First-principles data

[HISS] nitrogen dangling bond with two N–Si back bonds near the interface between SiO2 and Si3N4, in the amorphous Si3N4, 2.9 Å away from interface 2 (remark: one site in one model; shallow levels aren't counted): thermodynamically stable charge state with EF at the valence band maximum of amorphous Si3N4 = 0.00 e, charge state of lowest formation energy at the conduction band minimum of amorphous Si3N4 = -1 e